Simulation summary

In6AsSb5 in Pmm2, #25 by PET-MAD-S 1.6 (machine-learned potential) -> volume per atom 33.8 A^3/atom
MgZn2S3 in I-4m2, #119 by PBEsol+D3 -> volume per atom 19.8 A^3/atom
BeCd3Se4 in P-43m by r2SCAN -> Γ-point frequency of the computational cell's topmost phonon branch 416.4 1/cm, mixing energy relative to BeSe and CdSe in the F-43m structure 40.87 meV per atom
YAgSSe in R-3m, #166 by PBEsol -> directionally averaged hole effective mass (harmonic mean) 0.903 m0
MoN2F4 in P-1, at 4 GPa by r2SCAN+rVV10 -> net magnetization 0.29 μB/atom
Sr2AuSb in Amm2, #38 by PET-OMat-S (machine-learned potential) (remark: without LO-TO splitting) -> maximum zone-center phonon frequency (no LO-TO splitting) 128 1/cm
MoTlOCl4 in C2, #5, -0.75% equibiaxial strain in (100) by optB86b-vdW+U -> max. atomic spin moment ms 0.932 μ_B
AgCo2Al3 in P4/mmm, #123 by r2SCAN -> crystal density 6.589 g/cm^3, average nearest-neighbor distance 2.499 Å, lattice parameter a 2.811 Å, length of lattice vector c 9.782 Å, average of the 8 shortest interatomic distances from the Ag site 2.829 Å